{"compound": "SiH₂I₂/RhSi(011) (MnP-type, b < a < c setting, Si-terminated) with 10.1 F/nm² preadsorbed", "system": "periodic surface cell of 1.58 square nanometres", "method": "rev-vdW-DF2", "remark": "the surface itself rearranges; the layer rearranges into a lower form than its reference; the layer has a lower arrangement that the search missed; may include a further rebuilding of the surface", "shortest bond from adsorbate I to surface Rh [Å]": 2.75, "longest I-Si bond length within the adsorbate [Å]": 2.59, "Si-H bond length within the adsorbate [Å]": 1.48}
{"compound": "CH3CH2I adsorbed on Rh(111) precovered with 1.3 hfac per nm²", "system": "1.57 nm² cell, hfac: hexafluoroacetylacetonate", "method": "rev-vdW-DF2", "shortest bond from adsorbate I to surface Rh [Å]": 2.65, "longest C-H bond length within the adsorbate [Å]": 1.11, "C-C bond length within the adsorbate [Å]": 1.50, "C-I bond length within the adsorbate [Å]": 2.26}